Computed values

Q: What does ensemble Monte Carlo (on r2SCAN's valleys corrected by HSE06) give for chalcopyrite magnesium silicon arsenide?
A: The electric field to reach 90% of the maximum electron drift velocity is 31 kV/cm, the electron drift mobility in the field direction from Monte Carlo simulation is 560 cm² V⁻¹ s⁻¹, the average energy per electron in an electric field of 100 kV/cm is 0.349 eV, the electron v$_{avg}$ from x = 0 to 50 nm under an applied field of 100 kV/cm is 1.65 10⁷ cm/s and the electron drift velocity v$_{d}$ at E = 100 kV/cm is 0.92 10⁷ cm/s.

Task: estimate the DFT (r2SCAN) result for CsCl-type titanium aluminide.
Answer: net magnetic moment μ 0.0 μB per atom

Q: What does DFT (r2SCAN) give for TbV2Fe10 in Immm?
A: The volume per atom is 13 Å3/atom.

Q: What does r2SCAN+U give for BaCu(AsO$_{4}$)F in P2$_{1}$2$_{1}$2$_{1}$?
A: The mass per unit volume is 5.38 g/cm³ and the energy above the lowest-energy combination of other phases is -13 meV atom⁻¹.

Q: What does r2SCAN+DMFT at 600 K with no U on the anions, paramagnetic, at long wavelengths give for SrNi$_{4}$O$_{8}$ in R-3m?
A: The zero-frequency electronic refractive index n(0) within DMFT is 2.981.

Q: What does hybrid DFT (HSE06) give for Ge$_{3}$SiTe$_{4}$ in R3m?
A: The theoretical minimum vertical gap between the valence and conduction bands is 0.43 eV.

Task: estimate the Boltzmann equation in r2SCAN result for KMg$_{2}$FeAlSi$_{3}$O$_{12}$ in P1.
Answer: wave-like tunneling fraction of the lattice thermal conductivity at 300 K from the Boltzmann transport equation with r2SCAN 9.87 % and mean relative phonon linewidth at 300 K (BTE, r2SCAN) 1.73 %

Q: What does hybrid DFT (HSE06) give for CdZnSi$_{2}$P$_{4}$ in I-4?
A: The theoretical band gap is 2.1 eV.

Task: estimate the DFT (r2SCAN) result for delta′-Ti2N in I41/amd.
Answer: net magnetic moment μ 0.0 μB per atom

Task: estimate the DFT (r2SCAN) result for a (210)-oriented TaCoB$_{2}$ surface in Pnma (spin polarisation off).
Answer: γ$_{surf}$ 2.9 J m⁻²

Task: estimate the DFT (r2SCAN) result for MgZn4Te5 in I-4.
Answer: bulk modulus B$_{0}$ 47 GPa

Q: What does DFT (r2SCAN) give for Ca$_{2}$BiMnO$_{6}$ in P2$_{1}$/c?
A: The E$_{f}$ is -2.3 eV/atom.